Relaxed structures from a DFT study of a neutral Ga atom on Si's site in clean Si(001)-2×1, strained by +1.5% in its plane

They can include metastable forms and reference structures, such as a clean host or a free molecule. Learned potentials proposed many of the starting structures, and made any amorphous part.

A slab (GaH32Si223, net moment 1 μB), relaxed in r2SCAN+rVV10 with the first 64 atoms held:
256
Lattice="15.6054 0 0 0 15.6054 0 0 0 32.5" pbc="T T F"
H 1.144 1.951 6
H 2.758 1.951 6
H 5.045 1.951 6
H 6.659 1.951 6
H 8.946 1.951 6
H 10.56 1.951 6
H 12.848 1.951 6
H 14.462 1.951 6
H 1.144 5.852 6
H 2.758 5.852 6
H 5.045 5.852 6
H 6.659 5.852 6
H 8.946 5.852 6
H 10.56 5.852 6
H 12.848 5.852 6
H 14.462 5.852 6
H 1.144 9.753 6
H 2.758 9.753 6
H 5.045 9.753 6
H 6.659 9.753 6
H 8.946 9.753 6
H 10.56 9.753 6
H 12.848 9.753 6
H 14.462 9.753 6
H 1.144 13.655 6
H 2.758 13.655 6
H 5.045 13.655 6
H 6.659 13.655 6
H 8.946 13.655 6
H 10.56 13.655 6
H 12.848 13.655 6
H 14.462 13.655 6
Si 0 1.951 6.955
Si 3.901 1.951 6.955
Si 7.803 1.951 6.955
Si 11.704 1.951 6.955
Si 0 5.852 6.955
Si 3.901 5.852 6.955
Si 7.803 5.852 6.955
Si 11.704 5.852 6.955
Si 0 9.753 6.955
Si 3.901 9.753 6.955
Si 7.803 9.753 6.955
Si 11.704 9.753 6.955
Si 0 13.655 6.955
Si 3.901 13.655 6.955
Si 7.803 13.655 6.955
Si 11.704 13.655 6.955
Si 0 0 8.3
Si 3.901 0 8.3
Si 7.803 0 8.3
Si 11.704 0 8.3
Si 0 3.901 8.3
Si 3.901 3.901 8.3
Si 7.803 3.901 8.3
Si 11.704 3.901 8.3
Si 0 7.803 8.3
Si 3.901 7.803 8.3
Si 7.803 7.803 8.3
Si 11.704 7.803 8.3
Si 0 11.704 8.3
Si 3.901 11.704 8.3
Si 7.803 11.704 8.3
Si 11.704 11.704 8.3
Si 1.951 0 9.639
Si 5.852 0 9.646
Si 9.753 0 9.638
Si 13.654 0 9.646
Si 1.951 3.902 9.639
Si 5.852 3.902 9.646
Si 9.754 3.902 9.638
Si 13.654 3.902 9.646
Si 1.951 7.802 9.639
Si 5.852 7.802 9.646
Si 9.753 7.802 9.638
Si 13.654 7.803 9.646
Si 1.951 11.704 9.639
Si 5.852 11.704 9.646
Si 9.754 11.704 9.639
Si 13.654 11.704 9.646
Si 1.951 1.951 10.979
Si 5.853 1.951 10.992
Si 9.753 1.951 10.978
Si 13.654 1.951 10.992
Si 1.951 5.852 10.98
Si 5.853 5.852 10.993
Si 9.753 5.852 10.979
Si 13.654 5.852 10.993
Si 1.952 9.753 10.979
Si 5.853 9.753 10.992
Si 9.753 9.753 10.978
Si 13.654 9.753 10.993
Si 1.951 13.655 10.981
Si 5.853 13.655 10.993
Si 9.753 13.655 10.978
Si 13.653 13.655 10.992
Si 0.007 1.952 12.328
Si 3.895 1.952 12.328
Si 7.812 1.952 12.329
Si 11.694 1.952 12.329
Si 0.007 5.851 12.329
Si 3.894 5.853 12.329
Si 7.811 5.852 12.33
Si 11.694 5.853 12.329
Si 0.008 9.752 12.328
Si 3.895 9.752 12.329
Si 7.812 9.752 12.329
Si 11.694 9.752 12.329
Si 0.006 13.654 12.328
Si 3.896 13.655 12.331
Si 7.812 13.654 12.33
Si 11.694 13.655 12.329
Si 0.013 0 13.669
Si 3.897 0.003 13.673
Si 7.82 0.001 13.672
Si 11.693 0.001 13.673
Si 0.007 3.901 13.673
Si 3.888 3.902 13.673
Si 7.812 3.902 13.675
Si 11.686 3.902 13.673
Si 0.015 7.802 13.672
Si 3.895 7.803 13.674
Si 7.82 7.802 13.674
Si 11.694 7.802 13.675
Si 0.007 11.702 13.671
Si 3.889 11.702 13.672
Si 7.812 11.702 13.673
Si 11.685 11.703 13.672
Si 1.954 0.001 15.035
Si 5.862 0.005 14.992
Si 9.756 0.003 15.045
Si 13.657 0.001 14.988
Si 1.947 3.902 15.04
Si 5.848 3.903 14.992
Si 9.749 3.903 15.047
Si 13.647 3.901 14.989
Si 1.955 7.803 15.04
Si 5.86 7.802 14.992
Si 9.757 7.801 15.047
Si 13.659 7.801 14.989
Si 1.947 11.705 15.037
Si 5.85 11.701 14.992
Si 9.748 11.701 15.046
Si 13.647 11.7 14.987
Si 5.857 1.955 16.328
Si 13.648 1.951 16.323
Si 5.855 5.853 16.328
Si 13.652 5.851 16.322
Si 5.857 9.75 16.327
Si 13.648 9.75 16.323
Si 5.855 13.656 16.319
Si 13.657 13.652 16.314
Si 1.949 1.949 16.39
Si 9.751 1.953 16.405
Si 1.951 5.853 16.395
Si 9.752 5.852 16.405
Si 1.948 9.756 16.392
Si 9.752 9.75 16.405
Si 1.955 13.658 16.388
Si 9.753 13.654 16.396
Si 3.938 1.949 17.696
Si 7.766 1.963 17.719
Si 11.74 1.952 17.712
Si 15.563 1.95 17.695
Si 3.94 5.855 17.703
Si 7.763 5.851 17.716
Si 11.745 5.85 17.709
Si 15.565 5.851 17.699
Si 7.765 9.744 17.719
Si 11.74 9.741 17.714
Si 3.939 9.758 17.696
Si 15.562 9.755 17.696
Si 3.944 13.663 17.698
Si 7.763 13.656 17.703
Si 11.748 13.651 17.694
Si 15.571 13.655 17.69
Si 3.941 0.005 19.049
Si 7.721 0.001 19.046
Si 3.979 3.897 19.034
Si 15.571 3.898 19.041
Si 3.928 7.813 19.041
Si 15.515 7.804 19.035
Si 3.984 11.712 19.033
Si 7.769 11.705 19.049
Si 11.791 11.703 19.039
Si 15.58 11.709 19.036
Si 11.744 15.595 19.043
Si 15.53 15.603 19.031
Si 7.771 3.913 19.079
Si 11.779 3.906 19.058
Si 7.722 7.792 19.071
Si 11.723 7.79 19.068
Si 1.921 0.004 20.258
Si 1.98 3.901 20.257
Si 9.793 3.912 20.305
Si 1.908 7.81 20.253
Si 9.715 7.75 20.313
Si 1.988 11.71 20.258
Si 9.79 11.701 20.259
Si 9.727 15.59 20.255
Si 5.828 0.014 20.517
Si 5.858 3.907 20.51
Si 13.688 3.897 20.508
Si 5.805 7.797 20.512
Si 13.626 7.798 20.511
Si 5.875 11.719 20.503
Si 13.695 11.713 20.494
Si 13.639 15.598 20.495
Si 9.763 1.93 21.563
Si 1.958 1.953 21.576
Si 1.914 5.857 21.56
Si 9.779 9.736 21.564
Si 1.952 9.759 21.57
Si 9.76 13.644 21.584
Si 1.956 13.659 21.571
Si 9.75 5.833 21.705
Si 13.675 1.936 21.885
Si 5.87 1.964 21.914
Si 13.676 5.845 21.905
Si 5.762 5.851 21.894
Si 5.829 9.766 21.883
Si 13.68 9.767 21.878
Si 5.854 13.665 21.903
Si 13.669 13.657 21.894
Si 0.129 1.841 23.112
Si 7.963 1.874 23.108
Si 11.609 2.018 23.089
Si 3.789 2.058 23.118
Si 3.718 5.748 23.091
Si 0.119 5.956 23.116
Si 0.127 9.658 23.111
Si 7.914 9.8 23.069
Si 3.772 9.862 23.119
Si 11.619 9.874 23.081
Si 3.782 13.56 23.115
Si 11.602 13.552 23.113
Si 0.131 13.761 23.112
Si 7.918 13.812 23.135
Si 11.651 5.718 23.162
Ga 7.717 5.879 23.276
Si 2.905 0.007 23.845
Si 0.993 3.897 23.842
Si 2.882 7.808 23.838
Si 1.006 11.709 23.841
Si 8.852 11.801 23.828
Si 10.709 15.595 23.838
Si 8.812 3.904 23.927
Si 10.906 7.807 23.896
Si 8.634 7.868 24.167
Si 0.68 -0.001 24.533
Si 8.484 0.037 24.545
Si 11.076 3.843 24.509
Si 3.214 3.907 24.52
Si 0.66 7.81 24.528
Si 3.23 11.712 24.532
Si 11.074 11.706 24.534

A slab (GaH32Si223, net moment 1 μB), relaxed in r2SCAN+rVV10 with the first 64 atoms held:
256
Lattice="15.6054 0 0 0 15.6054 0 0 0 32.5" pbc="T T F"
H 1.144 1.951 6
H 2.758 1.951 6
H 5.045 1.951 6
H 6.659 1.951 6
H 8.946 1.951 6
H 10.56 1.951 6
H 12.848 1.951 6
H 14.462 1.951 6
H 1.144 5.852 6
H 2.758 5.852 6
H 5.045 5.852 6
H 6.659 5.852 6
H 8.946 5.852 6
H 10.56 5.852 6
H 12.848 5.852 6
H 14.462 5.852 6
H 1.144 9.753 6
H 2.758 9.753 6
H 5.045 9.753 6
H 6.659 9.753 6
H 8.946 9.753 6
H 10.56 9.753 6
H 12.848 9.753 6
H 14.462 9.753 6
H 1.144 13.655 6
H 2.758 13.655 6
H 5.045 13.655 6
H 6.659 13.655 6
H 8.946 13.655 6
H 10.56 13.655 6
H 12.848 13.655 6
H 14.462 13.655 6
Si 0 1.951 6.955
Si 3.901 1.951 6.955
Si 7.803 1.951 6.955
Si 11.704 1.951 6.955
Si 0 5.852 6.955
Si 3.901 5.852 6.955
Si 7.803 5.852 6.955
Si 11.704 5.852 6.955
Si 0 9.753 6.955
Si 3.901 9.753 6.955
Si 7.803 9.753 6.955
Si 11.704 9.753 6.955
Si 0 13.655 6.955
Si 3.901 13.655 6.955
Si 7.803 13.655 6.955
Si 11.704 13.655 6.955
Si 0 0 8.3
Si 3.901 0 8.3
Si 7.803 0 8.3
Si 11.704 0 8.3
Si 0 3.901 8.3
Si 3.901 3.901 8.3
Si 7.803 3.901 8.3
Si 11.704 3.901 8.3
Si 0 7.803 8.3
Si 3.901 7.803 8.3
Si 7.803 7.803 8.3
Si 11.704 7.803 8.3
Si 0 11.704 8.3
Si 3.901 11.704 8.3
Si 7.803 11.704 8.3
Si 11.704 11.704 8.3
Si 1.951 0 9.639
Si 5.852 0 9.646
Si 9.754 0 9.638
Si 13.654 0 9.646
Si 1.951 3.902 9.639
Si 5.852 3.901 9.646
Si 9.753 3.902 9.638
Si 13.654 3.901 9.646
Si 1.951 7.802 9.639
Si 5.852 7.802 9.646
Si 9.754 7.802 9.639
Si 13.654 7.802 9.646
Si 1.95 11.705 9.641
Si 5.852 11.704 9.647
Si 9.753 11.704 9.639
Si 13.654 11.704 9.646
Si 1.952 1.951 10.978
Si 5.853 1.951 10.991
Si 9.753 1.951 10.978
Si 13.653 1.951 10.991
Si 1.951 5.852 10.98
Si 5.853 5.851 10.993
Si 9.753 5.852 10.979
Si 13.654 5.851 10.993
Si 1.951 9.753 10.979
Si 5.853 9.753 10.992
Si 9.753 9.753 10.978
Si 13.654 9.753 10.992
Si 1.951 13.657 10.982
Si 5.853 13.655 10.993
Si 9.753 13.655 10.979
Si 13.653 13.655 10.993
Si 0.008 1.951 12.325
Si 3.895 1.952 12.327
Si 7.812 1.951 12.328
Si 11.694 1.952 12.328
Si 0.007 5.851 12.329
Si 3.894 5.851 12.33
Si 7.812 5.851 12.33
Si 11.694 5.851 12.329
Si 0.008 9.751 12.328
Si 3.894 9.752 12.329
Si 7.812 9.751 12.33
Si 11.695 9.753 12.329
Si 0.005 13.658 12.329
Si 3.896 13.656 12.331
Si 7.812 13.656 12.331
Si 11.694 13.656 12.33
Si 0.003 0.005 13.673
Si 3.891 0.004 13.673
Si 7.813 0.002 13.674
Si 11.685 0.003 13.673
Si 0.014 3.898 13.671
Si 3.895 3.9 13.674
Si 7.82 3.9 13.674
Si 11.693 3.901 13.675
Si 0.006 7.801 13.673
Si 3.887 7.801 13.672
Si 7.812 7.801 13.675
Si 11.686 7.802 13.672
Si 0.017 11.704 13.668
Si 3.896 11.702 13.673
Si 7.82 11.703 13.672
Si 11.694 11.705 13.672
Si 5.853 0.007 14.995
Si 9.749 0.007 15.048
Si 13.642 0.014 14.993
Si 1.954 3.894 15.039
Si 5.86 3.9 14.992
Si 9.756 3.902 15.048
Si 13.658 3.901 14.99
Si 1.947 7.797 15.04
Si 5.848 7.8 14.992
Si 9.749 7.801 15.047
Si 13.646 7.803 14.99
Si 1.955 11.7 15.038
Si 5.861 11.701 14.99
Si 9.757 11.703 15.045
Si 13.661 11.709 14.984
Si 1.946 15.602 15.033
Si 5.86 1.957 16.335
Si 13.636 1.962 16.338
Si 5.853 5.849 16.325
Si 13.652 5.85 16.321
Si 5.857 9.75 16.325
Si 13.654 9.759 16.316
Si 5.856 13.655 16.318
Si 13.66 13.663 16.311
Si 1.947 1.94 16.39
Si 9.75 1.956 16.411
Si 1.95 5.844 16.393
Si 9.751 5.851 16.404
Si 1.952 9.748 16.392
Si 9.754 9.752 16.402
Si 1.956 13.652 16.388
Si 9.755 13.657 16.396
Si 3.936 1.933 17.695
Si 15.561 1.942 17.696
Si 7.769 1.966 17.731
Si 11.725 1.978 17.739
Si 3.938 5.834 17.699
Si 15.565 5.846 17.697
Si 7.761 5.851 17.713
Si 11.744 5.851 17.707
Si 3.942 9.741 17.698
Si 7.766 9.744 17.714
Si 15.565 9.75 17.694
Si 11.748 9.763 17.703
Si 3.944 13.644 17.696
Si 7.764 13.658 17.701
Si 11.752 13.669 17.69
Si 15.572 13.658 17.69
Si 11.787 0.005 19.047
Si 3.921 3.876 19.037
Si 15.515 3.89 19.031
Si 3.985 7.786 19.035
Si 11.797 7.805 19.034
Si 15.575 7.798 19.038
Si 3.939 11.692 19.039
Si 7.724 11.706 19.04
Si 11.75 11.726 19.035
Si 15.536 11.707 19.025
Si 3.987 15.589 19.041
Si 15.575 15.599 19.045
Si 7.769 -0.001 19.054
Si 7.719 3.922 19.086
Si 11.695 3.938 19.105
Si 7.772 7.793 19.066
Si 9.734 11.767 20.246
Si 9.786 0.038 20.265
Si 1.904 3.885 20.253
Si 1.984 7.795 20.255
Si 9.809 7.833 20.258
Si 1.924 11.696 20.254
Si 1.988 15.597 20.261
Si 9.683 4.021 20.379
Si 5.792 3.878 20.51
Si 13.628 3.887 20.506
Si 5.867 7.764 20.512
Si 13.69 7.792 20.503
Si 5.825 11.682 20.502
Si 13.645 11.714 20.485
Si 5.88 15.583 20.514
Si 13.688 15.597 20.507
Si 9.761 9.805 21.512
Si 1.95 1.941 21.578
Si 9.757 1.994 21.582
Si 1.919 5.838 21.557
Si 1.962 9.745 21.569
Si 1.955 13.644 21.57
Si 9.757 13.699 21.599
Si 9.752 6.023 21.751
Si 5.851 1.923 21.906
Si 13.659 1.936 21.898
Si 5.772 5.809 21.899
Si 13.701 5.831 21.894
Si 5.857 9.724 21.88
Si 13.7 9.762 21.86
Si 5.853 13.624 21.902
Si 13.666 13.645 21.901
Si 7.96 9.743 23.025
Si 11.625 9.725 23.03
Si 3.78 1.832 23.123
Si 11.588 1.827 23.102
Si 7.939 1.893 23.104
Si 0.121 2.039 23.116
Si 0.132 5.73 23.119
Si 3.723 5.933 23.086
Si 3.793 9.634 23.11
Si 0.139 9.854 23.108
Si 7.907 13.44 23.146
Si 0.132 13.541 23.112
Si 3.781 13.737 23.111
Si 11.6 13.758 23.128
Si 11.689 5.86 23.155
Ga 7.679 5.568 23.359
Si 2.881 3.878 23.845
Si 8.66 7.637 23.845
Si 1 7.793 23.835
Si 2.908 11.683 23.84
Si 10.688 11.715 23.829
Si 8.827 15.457 23.83
Si 1.005 15.594 23.843
Si 10.729 3.847 23.899
Si 10.958 7.809 24.224
Si 8.531 3.687 24.54
Si 0.66 3.881 24.54
Si 3.221 7.782 24.51
Si 8.468 11.567 24.507
Si 0.683 11.695 24.531
Si 3.23 15.586 24.527
Si 11.05 15.591 24.551

A slab (GaH32Si223, net moment 1 μB), relaxed in r2SCAN+rVV10 with the first 64 atoms held:
256
Lattice="15.6054 0 0 0 15.6054 0 0 0 32.5" pbc="T T F"
H 1.144 1.951 6
H 2.758 1.951 6
H 5.045 1.951 6
H 6.659 1.951 6
H 8.946 1.951 6
H 10.56 1.951 6
H 12.848 1.951 6
H 14.462 1.951 6
H 1.144 5.852 6
H 2.758 5.852 6
H 5.045 5.852 6
H 6.659 5.852 6
H 8.946 5.852 6
H 10.56 5.852 6
H 12.848 5.852 6
H 14.462 5.852 6
H 1.144 9.753 6
H 2.758 9.753 6
H 5.045 9.753 6
H 6.659 9.753 6
H 8.946 9.753 6
H 10.56 9.753 6
H 12.848 9.753 6
H 14.462 9.753 6
H 1.144 13.655 6
H 2.758 13.655 6
H 5.045 13.655 6
H 6.659 13.655 6
H 8.946 13.655 6
H 10.56 13.655 6
H 12.848 13.655 6
H 14.462 13.655 6
Si 0 1.951 6.955
Si 3.901 1.951 6.955
Si 7.803 1.951 6.955
Si 11.704 1.951 6.955
Si 0 5.852 6.955
Si 3.901 5.852 6.955
Si 7.803 5.852 6.955
Si 11.704 5.852 6.955
Si 0 9.753 6.955
Si 3.901 9.753 6.955
Si 7.803 9.753 6.955
Si 11.704 9.753 6.955
Si 0 13.655 6.955
Si 3.901 13.655 6.955
Si 7.803 13.655 6.955
Si 11.704 13.655 6.955
Si 0 0 8.3
Si 3.901 0 8.3
Si 7.803 0 8.3
Si 11.704 0 8.3
Si 0 3.901 8.3
Si 3.901 3.901 8.3
Si 7.803 3.901 8.3
Si 11.704 3.901 8.3
Si 0 7.803 8.3
Si 3.901 7.803 8.3
Si 7.803 7.803 8.3
Si 11.704 7.803 8.3
Si 0 11.704 8.3
Si 3.901 11.704 8.3
Si 7.803 11.704 8.3
Si 11.704 11.704 8.3
Si 1.951 -0.001 9.64
Si 5.852 0 9.646
Si 9.754 0 9.639
Si 13.654 0 9.646
Si 1.951 3.902 9.639
Si 5.852 3.902 9.646
Si 9.753 3.902 9.638
Si 13.654 3.902 9.646
Si 1.951 7.802 9.639
Si 5.852 7.802 9.646
Si 9.754 7.802 9.638
Si 13.654 7.802 9.646
Si 1.951 11.704 9.639
Si 5.852 11.704 9.646
Si 9.753 11.704 9.638
Si 13.654 11.704 9.646
Si 1.951 1.951 10.979
Si 5.853 1.951 10.992
Si 9.753 1.951 10.979
Si 13.654 1.951 10.993
Si 1.951 5.852 10.98
Si 5.853 5.852 10.992
Si 9.753 5.852 10.978
Si 13.654 5.852 10.993
Si 1.951 9.753 10.979
Si 5.853 9.753 10.992
Si 9.753 9.753 10.978
Si 13.653 9.753 10.992
Si 1.951 13.653 10.981
Si 5.853 13.655 10.992
Si 9.753 13.654 10.978
Si 13.652 13.655 10.992
Si 0.008 1.951 12.329
Si 3.895 1.953 12.329
Si 7.812 1.951 12.33
Si 11.695 1.952 12.33
Si 0.008 5.853 12.329
Si 3.895 5.853 12.329
Si 7.812 5.853 12.33
Si 11.695 5.852 12.33
Si 0.007 9.752 12.327
Si 3.895 9.753 12.328
Si 7.812 9.752 12.329
Si 11.694 9.753 12.329
Si 0.005 13.653 12.328
Si 3.896 13.655 12.33
Si 7.812 13.654 12.33
Si 11.693 13.654 12.33
Si 0.009 -0.002 13.67
Si 3.89 0.003 13.672
Si 7.813 0 13.673
Si 11.686 0.001 13.671
Si 0.014 3.903 13.672
Si 3.896 3.903 13.674
Si 7.82 3.902 13.673
Si 11.694 3.903 13.675
Si 0.007 7.804 13.673
Si 3.889 7.803 13.673
Si 7.812 7.802 13.675
Si 11.686 7.803 13.673
Si 0.008 11.701 13.672
Si 3.896 11.702 13.672
Si 7.819 11.702 13.672
Si 11.691 11.703 13.674
Si 1.949 0.001 15.037
Si 5.852 0.003 14.992
Si 9.749 0.002 15.046
Si 13.65 -0.002 14.984
Si 1.955 3.905 15.04
Si 5.861 3.903 14.992
Si 9.757 3.904 15.047
Si 13.659 3.904 14.991
Si 1.948 7.805 15.04
Si 5.849 7.802 14.994
Si 9.748 7.802 15.047
Si 13.647 7.803 14.989
Si 1.952 11.706 15.033
Si 5.861 11.699 14.991
Si 9.755 11.7 15.047
Si 13.651 11.697 14.994
Si 13.656 1.948 16.316
Si 5.861 1.955 16.327
Si 5.857 5.852 16.328
Si 13.652 5.856 16.323
Si 13.639 9.745 16.332
Si 5.855 9.75 16.329
Si 5.855 13.653 16.319
Si 13.655 13.653 16.316
Si 1.952 1.952 16.39
Si 9.755 1.953 16.403
Si 1.952 5.856 16.395
Si 9.753 5.853 16.406
Si 9.748 9.75 16.407
Si 1.946 9.76 16.388
Si 1.955 13.654 16.388
Si 9.753 13.653 16.397
Si 3.942 1.953 17.694
Si 7.77 1.96 17.718
Si 11.75 1.952 17.702
Si 15.567 1.952 17.694
Si 3.942 5.858 17.702
Si 7.766 5.854 17.718
Si 11.744 5.853 17.711
Si 15.565 5.858 17.699
Si 7.763 9.743 17.722
Si 11.727 9.737 17.727
Si 3.934 9.765 17.693
Si 15.561 9.757 17.694
Si 3.944 13.65 17.697
Si 7.763 13.652 17.703
Si 11.746 13.651 17.698
Si 15.571 13.657 17.69
Si 3.984 -0.001 19.029
Si 15.581 -0.001 19.034
Si 3.934 3.902 19.039
Si 11.747 3.901 19.047
Si 15.523 3.903 19.033
Si 3.968 7.821 19.03
Si 15.563 7.812 19.04
Si 7.721 11.703 19.049
Si 11.738 11.704 19.049
Si 15.53 11.71 19.031
Si 7.773 15.603 19.047
Si 11.793 15.602 19.037
Si 7.736 3.911 19.072
Si 7.761 7.793 19.081
Si 11.749 7.782 19.088
Si 3.941 11.707 19.052
Si 1.99 -0.001 20.255
Si 1.916 3.9 20.252
Si 9.75 3.902 20.289
Si 1.972 7.81 20.255
Si 1.92 11.706 20.26
Si 9.723 11.69 20.265
Si 9.793 15.579 20.26
Si 9.751 7.75 20.351
Si 5.814 3.92 20.507
Si 13.637 3.908 20.508
Si 5.846 7.821 20.505
Si 13.68 7.811 20.51
Si 5.83 11.705 20.523
Si 13.639 11.713 20.494
Si 5.875 15.602 20.494
Si 13.697 15.603 20.493
Si 9.819 1.931 21.557
Si 1.958 1.951 21.567
Si 1.915 5.854 21.558
Si 1.956 9.756 21.576
Si 9.754 9.751 21.595
Si 9.764 13.637 21.584
Si 1.958 13.657 21.572
Si 9.78 5.773 21.719
Si 13.683 1.944 21.879
Si 5.831 1.952 21.87
Si 5.751 5.878 21.877
Si 13.679 5.865 21.9
Si 5.869 9.759 21.926
Si 13.673 9.774 21.887
Si 5.856 13.666 21.904
Si 13.672 13.657 21.888
Si 7.919 1.963 23.047
Si 3.778 1.853 23.115
Si 11.627 1.865 23.089
Si 0.133 2.052 23.104
Si 0.12 5.753 23.112
Si 3.718 5.973 23.091
Si 3.783 9.658 23.119
Si 11.614 9.698 23.104
Si 0.127 9.865 23.112
Si 0.13 13.556 23.112
Si 7.93 13.573 23.123
Si 3.784 13.763 23.116
Si 11.609 13.757 23.107
Si 11.655 5.952 23.154
Si 7.948 9.913 23.156
Ga 7.685 5.964 23.275
Si 1.007 0.002 23.84
Si 2.89 3.908 23.832
Si 8.781 3.987 23.843
Si 0.994 7.811 23.842
Si 2.903 11.711 23.844
Si 10.713 11.731 23.845
Si 8.893 15.587 23.804
Si 8.871 7.904 23.892
Si 11.069 3.896 24.132
Si 3.232 0.005 24.53
Si 11.102 0.011 24.509
Si 0.668 3.9 24.52
Si 3.215 7.81 24.529
Si 11.103 7.85 24.492
Si 0.678 11.711 24.529
Si 8.489 11.757 24.563
